Simulation summary

| formula | space group | method | avg. distance from I to its 3 NNs [angstrom] | avg. distance from Br to its 3 NNs [angstrom] |
|---|---|---|---|---|
| PbMg2I3Br3 | No. 6 | PBE+D3(BJ) | 3.007 | 2.831 |
| ordered WAsI0.75Br0.25 | No. 6 | r²SCAN+D3(BJ) | 2.753 | 2.692 |